Calculated properties

- rhombohedral lithium tantalate (R3c), isostructural with LiNbO3, stretched biaxially to equal strains in the (11-20) plane, thickness free to change: RPBE mean in-plane Cauchy stress at a biaxial strain of 0.8% 1.89 GPa, mean in-plane Cauchy stress at a biaxial strain of 2% 4.39 GPa, mean in-plane Cauchy stress at a biaxial strain of 4% 7.36 GPa, mean in-plane Cauchy stress at a biaxial strain of 6% 8.70 GPa
- BAs (F-43m), in biaxial tension in (111), equal strains in the plane, free along its normal: RPBE mean in-plane Cauchy stress at a biaxial strain of 12% 22.2 GPa, mean in-plane Cauchy stress at a biaxial strain of 14% 23.4 GPa, mean in-plane Cauchy stress at a biaxial strain of 16% 24.0 GPa, mean in-plane Cauchy stress at a biaxial strain of 18% 24.2 GPa, mean in-plane Cauchy stress at a biaxial strain of 20% 24.1 GPa, mean in-plane Cauchy stress at a biaxial strain of 22% 23.8 GPa